Computed values

According to r2SCAN meta-GGA, Ca3Zn4Ge4 [Immm] has a free-carrier plasma frequency of 3.34 eV, a root mean square (RMS) electron velocity on the Fermi surface of 6.25 ×10⁵ m/s, a ρλ of 29.0 ×10⁻¹⁶ Ω m², a minimum plasma frequency of 1.40 eV, a Drude plasma energy (maximum over directions) of 4.04 eV and a ρλ product along the best axis of 20.2 ×10⁻¹⁶ Ω m².
According to r2SCAN meta-GGA, Ga4Ag2Y3 [C2/m] has a free-carrier plasma frequency of 3.40 eV, a root mean square (RMS) electron velocity on the Fermi surface of 4.85 ×10⁵ m/s, a ρλ of 21.9 ×10⁻¹⁶ Ω m², a minimum plasma frequency of 2.81 eV, a Drude plasma energy (maximum over directions) of 4.00 eV and a ρλ product along the best axis of 15.5 ×10⁻¹⁶ Ω m².
According to r2SCAN meta-GGA, TaCo [Pnma] has a free-carrier plasma frequency of 1.82 eV, a root mean square (RMS) electron velocity on the Fermi surface of 2.36 ×10⁵ m/s, a ρλ of 39.1 ×10⁻¹⁶ Ω m², a minimum plasma frequency of 1.45 eV, a Drude plasma energy (maximum over directions) of 2.06 eV and a ρλ product along the best axis of 34.9 ×10⁻¹⁶ Ω m².
At the r2SCAN meta-GGA level, Cu5Ni6Nb [P2/m] shows a free-carrier plasma frequency of 3.47 eV, a root mean square (RMS) electron velocity on the Fermi surface of 3.42 ×10⁵ m/s, a ρλ of 15.6 ×10⁻¹⁶ Ω m², a minimum plasma frequency of 2.81 eV, a Drude plasma energy (maximum over directions) of 4.45 eV and a ρλ product along the best axis of 10.0 ×10⁻¹⁶ Ω m².
According to r2SCAN meta-GGA, Sn2Ba [Fd-3m] has a free-carrier plasma frequency of 4.09 eV, a root mean square (RMS) electron velocity on the Fermi surface of 7.69 ×10⁵ m/s and a ρλ of 25.4 ×10⁻¹⁶ Ω m².
At the r2SCAN meta-GGA level, Sc4CoRu2Ga [R-3m] shows a free-carrier plasma frequency of 2.34 eV, a root mean square (RMS) electron velocity on the Fermi surface of 2.62 ×10⁵ m/s, a ρλ of 25.8 ×10⁻¹⁶ Ω m², a minimum plasma frequency of 1.97 eV, a Drude plasma energy (maximum over directions) of 2.50 eV and a ρλ product along the best axis of 23.0 ×10⁻¹⁶ Ω m².
According to r2SCAN meta-GGA, Cd2Au4Ca [I4/mmm] has a free-carrier plasma frequency of 5.49 eV, a root mean square (RMS) electron velocity on the Fermi surface of 8.90 ×10⁵ m/s, a ρλ of 16.5 ×10⁻¹⁶ Ω m², a minimum plasma frequency of 5.21 eV, a Drude plasma energy (maximum over directions) of 5.62 eV and a ρλ product along the best axis of 15.7 ×10⁻¹⁶ Ω m².
At the r2SCAN meta-GGA level, RhRuSrSb2 [I-4m2] shows a free-carrier plasma frequency of 3.65 eV, a root mean square (RMS) electron velocity on the Fermi surface of 5.17 ×10⁵ m/s, a ρλ of 20.1 ×10⁻¹⁶ Ω m², a minimum plasma frequency of 3.14 eV, a Drude plasma energy (maximum over directions) of 4.51 eV and a ρλ product along the best axis of 14.8 ×10⁻¹⁶ Ω m².
According to r2SCAN meta-GGA, Zn12Au6Mg [R-3] has a free-carrier plasma frequency of 5.57 eV, a root mean square (RMS) electron velocity on the Fermi surface of 8.87 ×10⁵ m/s, a ρλ of 14.9 ×10⁻¹⁶ Ω m², a minimum plasma frequency of 5.27 eV, a Drude plasma energy (maximum over directions) of 6.13 eV and a ρλ product along the best axis of 12.7 ×10⁻¹⁶ Ω m².
According to r2SCAN meta-GGA, AgCu3 [R-3m] has a free-carrier plasma frequency of 8.64 eV, a root mean square (RMS) electron velocity on the Fermi surface of 11.6 ×10⁵ m/s, a ρλ of 7.76 ×10⁻¹⁶ Ω m², a minimum plasma frequency of 8.02 eV, a Drude plasma energy (maximum over directions) of 8.93 eV and a ρλ product along the best axis of 7.12 ×10⁻¹⁶ Ω m².
At the r2SCAN meta-GGA level, SnNiLa [P-62m] shows a free-carrier plasma frequency of 1.98 eV, a root mean square (RMS) electron velocity on the Fermi surface of 3.73 ×10⁵ m/s, a ρλ of 47.4 ×10⁻¹⁶ Ω m², a minimum plasma frequency of 1.52 eV, a Drude plasma energy (maximum over directions) of 2.67 eV and a ρλ product along the best axis of 25.0 ×10⁻¹⁶ Ω m².
At the r2SCAN meta-GGA level, YNi2GeSi [I4mm] shows a free-carrier plasma frequency of 4.92 eV, a root mean square (RMS) electron velocity on the Fermi surface of 4.77 ×10⁵ m/s, a ρλ of 10.8 ×10⁻¹⁶ Ω m², a minimum plasma frequency of 4.46 eV, a Drude plasma energy (maximum over directions) of 5.73 eV and a ρλ product along the best axis of 8.88 ×10⁻¹⁶ Ω m².
At the r2SCAN meta-GGA level, InCa4Ge [C2/c] shows a free-carrier plasma frequency of 2.44 eV, a root mean square (RMS) electron velocity on the Fermi surface of 5.84 ×10⁵ m/s, a ρλ of 70.2 ×10⁻¹⁶ Ω m², a minimum plasma frequency of 0.54 eV, a Drude plasma energy (maximum over directions) of 4.12 eV and a ρλ product along the best axis of 29.5 ×10⁻¹⁶ Ω m².
According to r2SCAN meta-GGA, Ti2Mo2C3 [C2/m] has a free-carrier plasma frequency of 4.08 eV, a root mean square (RMS) electron velocity on the Fermi surface of 3.99 ×10⁵ m/s, a ρλ of 12.6 ×10⁻¹⁶ Ω m², a minimum plasma frequency of 3.81 eV, a Drude plasma energy (maximum over directions) of 4.36 eV and a ρλ product along the best axis of 11.7 ×10⁻¹⁶ Ω m².
At the r2SCAN+U level, Cr7Ba2O14 [R-3m] shows a free-carrier plasma frequency of 0.28 eV, a root mean square (RMS) electron velocity on the Fermi surface of 0.64 ×10⁵ m/s, a ρλ of 414 ×10⁻¹⁶ Ω m², a minimum plasma frequency of 0.04 eV, a Drude plasma energy (maximum over directions) of 0.34 eV and a ρλ product along the best axis of 278 ×10⁻¹⁶ Ω m².
According to r2SCAN meta-GGA, Pt3Ag2 [I4/mmm] has a free-carrier plasma frequency of 5.49 eV, a root mean square (RMS) electron velocity on the Fermi surface of 4.25 ×10⁵ m/s, a ρλ of 8.39 ×10⁻¹⁶ Ω m², a minimum plasma frequency of 3.26 eV, a Drude plasma energy (maximum over directions) of 6.32 eV and a ρλ product along the best axis of 6.66 ×10⁻¹⁶ Ω m².
At the r2SCAN meta-GGA level, Pd8HfMg2 [C2/m] shows a free-carrier plasma frequency of 3.46 eV, a root mean square (RMS) electron velocity on the Fermi surface of 3.80 ×10⁵ m/s, a ρλ of 18.6 ×10⁻¹⁶ Ω m², a minimum plasma frequency of 2.90 eV, a Drude plasma energy (maximum over directions) of 3.91 eV and a ρλ product along the best axis of 16.9 ×10⁻¹⁶ Ω m².
At the r2SCAN meta-GGA level, Cu2SrGeSi [I4mm] shows a free-carrier plasma frequency of 5.88 eV, a root mean square (RMS) electron velocity on the Fermi surface of 8.79 ×10⁵ m/s, a ρλ of 12.7 ×10⁻¹⁶ Ω m², a minimum plasma frequency of 5.39 eV, a Drude plasma energy (maximum over directions) of 6.75 eV and a ρλ product along the best axis of 10.3 ×10⁻¹⁶ Ω m².
At the r2SCAN meta-GGA level, ZrNiIrZn [I-4m2] shows a free-carrier plasma frequency of 4.69 eV, a root mean square (RMS) electron velocity on the Fermi surface of 6.34 ×10⁵ m/s, a ρλ of 14.3 ×10⁻¹⁶ Ω m², a minimum plasma frequency of 2.50 eV, a Drude plasma energy (maximum over directions) of 7.31 eV and a ρλ product along the best axis of 5.91 ×10⁻¹⁶ Ω m².
According to r2SCAN+U, Ti2Ba2O5 [Imma] has a free-carrier plasma frequency of 0.76 eV, a root mean square (RMS) electron velocity on the Fermi surface of 2.21 ×10⁵ m/s, a ρλ of 205 ×10⁻¹⁶ Ω m², a minimum plasma frequency of 0.36 eV, a Drude plasma energy (maximum over directions) of 0.92 eV and a ρλ product along the best axis of 148 ×10⁻¹⁶ Ω m².
At the r2SCAN meta-GGA level, Au4ScSi2 [Cmmm] shows a free-carrier plasma frequency of 5.30 eV, a root mean square (RMS) electron velocity on the Fermi surface of 7.83 ×10⁵ m/s, a ρλ of 14.5 ×10⁻¹⁶ Ω m², a minimum plasma frequency of 4.77 eV, a Drude plasma energy (maximum over directions) of 5.60 eV and a ρλ product along the best axis of 13.7 ×10⁻¹⁶ Ω m².
At the r2SCAN meta-GGA level, Pd3Au12Zn [P4/mmm] shows a free-carrier plasma frequency of 6.71 eV, a root mean square (RMS) electron velocity on the Fermi surface of 9.37 ×10⁵ m/s, a ρλ of 11.0 ×10⁻¹⁶ Ω m², a minimum plasma frequency of 6.68 eV, a Drude plasma energy (maximum over directions) of 6.72 eV and a ρλ product along the best axis of 10.9 ×10⁻¹⁶ Ω m².
According to r2SCAN meta-GGA, Sn4NiFe [P4/mcc] has a free-carrier plasma frequency of 4.43 eV, a root mean square (RMS) electron velocity on the Fermi surface of 6.66 ×10⁵ m/s, a ρλ of 18.4 ×10⁻¹⁶ Ω m², a minimum plasma frequency of 4.40 eV, a Drude plasma energy (maximum over directions) of 4.45 eV and a ρλ product along the best axis of 18.1 ×10⁻¹⁶ Ω m².
At the r2SCAN meta-GGA level, Ag2Y13 [P-1] shows a free-carrier plasma frequency of 1.39 eV, a root mean square (RMS) electron velocity on the Fermi surface of 1.46 ×10⁵ m/s, a ρλ of 40.7 ×10⁻¹⁶ Ω m², a minimum plasma frequency of 1.24 eV, a Drude plasma energy (maximum over directions) of 1.56 eV and a ρλ product along the best axis of 33.8 ×10⁻¹⁶ Ω m².